Computed values

When Ba12Ag6Au (space group R-3) is calculated with r2SCAN, the average QTAIM atomic volume of Ba is 41.0 Å3, the average QTAIM atomic volume of Ag is 57.3 Å3 and the average QTAIM atomic volume of Au is 55.7 Å3.
When SrBi2S4 (space group Pnma) is calculated with r2SCAN+rVV10, the average QTAIM atomic volume of Sr is 18.9 Å3, the average QTAIM atomic volume of Bi is 21.9 Å3 and the average QTAIM atomic volume of S is 29.3 Å3.
We ran r2SCAN on Pu2Pt2Sn (space group P4/mbm) and found that its average QTAIM atomic volume of Pu is 20.1 Å3, its average QTAIM atomic volume of Pt is 23.8 Å3 and its average QTAIM atomic volume of Sn is 25.7 Å3.
When Mg5Pd2Ag (space group Pbam) is calculated with r2SCAN, the average QTAIM atomic volume of Mg is 6.6 Å3, the average QTAIM atomic volume of Pd is 36.8 Å3 and the average QTAIM atomic volume of Ag is 34.1 Å3.